Computed values

HSE06-D3(BJ)//r2SCAN+rVV10 with a ωB97M-V cluster correction predicts that the etch step (*O)SiF3 + SF4(g) → *OSF3 + SiF4(g) (SF4 breaking the last Si-O back bond; once the site has reacted with 2 HF) on OH-terminated amorphous SiO₂ (4.1 OH nm⁻²) (Si center with bond distances of 1.56, 1.57 and 1.57 Å to F and 1.60 Å to O before reaction, 1.60 Å bond cleaved, 1.45 nm² simulation cell) (remark: not checked against measurements; one patch of a glass that a learned potential made; one site of one small amorphous model; the surface is metastable, as it has a lower form) has an adsorption energy before reaction (negative if bound) of -0.43 eV, a reaction energy (from the separated reactants to the separated products) of 0.39 eV and a reaction energy (from the separated reactants to the adsorbed products, before desorption) of -0.02 eV.

rev-vdW-DF2//r2SCAN+rVV10 predicts that the reaction H2O(g) → OH* + H* (dissociative adsorption) at two neighbouring top atoms (bare Si and bare Si) on otherwise H-saturated Si(111) (in-plane supercell area 1.15 nm²) (remark: not checked against measurements) has an adsorption energy before reaction (negative if bound) of -0.92 eV and a reaction energy (from the separated reactants to the product) of -2.87 eV.

RPBE//r2SCAN+rVV10 gives the etch step (*Ge)2(*GeH)Si(OH) + H2O(g) → (*Ge)(*GeH)Si(OH)2 + *GeH (H2O breaking the Si-Ge back bond) on (100)-oriented Si₀.₅Ge₀.₅ with a 2×1 surface whose dimer atoms each carry one H (reacting Si: initial d(Si-O) = 1.66 Å, d(Si-Ge) = 2.39, 2.39, 2.46 Å, 2.39 Å bond broken, 1.22 nm² supercell) (remark: not checked against measurements; one random arrangement of the alloy) an adsorption energy before reaction (negative if bound) of -0.16 eV, a reaction energy (from the separated reactants to the product) of 0.14 eV and a reaction energy (from the separated reactants to the product, at the best site found) of 0.10 eV.